Simulation summary

We ran DFT (PBEsol) on hexagonal BeCe2As2Te (P-6m2) (at 6 GPa) and found that its relative change in volume ΔV/V_0 is -10.85 %.
We ran DFT (PBEsol) on tetragonal W4VN5 (I4/m) and found that its magnetic moment is 0.22 μB per atom.
When trigonal Fe2CoNi (P3m1) is calculated with DFT (PBEsol), the formation energy from the elements is 0.09 eV/atom.
We ran DFT (PBE) on tetragonal Hf2Au (I4/mmm) (+1.5% biaxial strain in the (001) plane) (remark: without LO-TO splitting) and found that its maximum zone-center phonon frequency (no LO-TO splitting) is 161 cm⁻¹.